Simulation summary

r2SCAN+U, at 300 K with vibrations run on LaNiO₂(O₂) [No. 2] finished: V(300 K) from r2SCAN+U including phonons = 13.02 Å³ per atom